Computed values

We ran OFR2 on MgIrP (Pnma) (remark: doubtful: it includes the strain energy of another functional's geometry) and found that its energy of formation is -0.6 eV/atom.
When Bi4Te4SO (P2/m, No. 10) is calculated with rev-vdW-DF2, the energy of formation is -0.4 eV/atom.
When Mg8Pt4Pd2ZnIn (P2/m, No. 10) is calculated with PBEsol, the energy of formation is -0.6 eV/atom.
When RaPdO2 (Cmcm, No. 63) is calculated with PBEsol, the energy of formation is -1.6 eV/atom.